Calculated properties

| compound | space group | system | functional | remark | result | observed |
|---|---|---|---|---|---|---|
| Au4Al3 | I4/mmm, no. 139 | - | r2SCAN | - | calculated density 12.51 g/cm^3; mean nearest-neighbor separation 2.627 angstrom; lattice parameter a 3.475 angstrom; c 19.10 angstrom; mean distance between the gold site and the 12 closest atoms 2.926 angstrom | - |
| Ba6BiSb2Br3 | C2/m | - | SevenNet-0 (machine-learned potential) | - | ΔEf -1.55 eV per atom | - |
| SrSnO3 | R-3c | - | PBEsol | - | static εr 28.4 | SrSnO3 (Pnma): static permittivity = 12 (ceramic) |
| Y3Cu2PdIn3 | P-62m, no. 189 | - | TM | - | V/N 20.8 Å3/atom | - |
| Mg3SnSe4 | P4/mmm, no. 123 | lattice fixed to that of Mg3SnS4 | HSE06 | without LO-TO splitting | highest phonon wavenumber at q = 0 (without LO–TO splitting) 328 cm⁻¹ | - |
| MoNb2Si2 | P4/mbm, no. 127 | - | r2SCAN | - | ρph(300 K) in the ab plane 36.38 μΩ-cm; c-axis electron-phonon resistivity at 300 K 55.09 μΩ-cm; λe-ph 0.527; 300 K electron mean free path 3.954 nm | - |
| WMn2Pt | P4/mmm | - | HSE06 | doubtful: it includes the strain energy of another functional's geometry | ΔEf 0.24 eV per atom | - |
| Ac2SeSBr2 | P-4m2, no. 115 | under biaxial strain of +0.5% in the (001) plane | PET-OMat-S (machine-learned potential) | - | ΔE vs. the undeformed cell 0.494 meV/atom; ⟨σ∥⟩ (tension positive) 0.472 GPa | - |